With hybrid DFT (HSE06), we obtain for ScIn₃C₃ in P6₃/mmc, #194 (on the lattice of ScGa3C3) a theoretical E_g (direct) of 1.580 eV and a hole conductivity effective mass (directional harmonic mean) of 0.293 m0.